DFT results

Ga2Mg [#194], (0001) facet, d_slab = 13.6 Å; PBEsol (remark: doubtful); density of states within about 0.2 eV of the Fermi level 0.462 states/eV per atom
VTi2HfSe8 [#10], 2D sheet, thickness 1 layer; r²SCAN+D3(BJ); density of states within about 0.2 eV of the Fermi level 0.245 states/eV per atom; spin polarisation near the Fermi level 66.89 %; largest spin moment on one atom 1.386 μB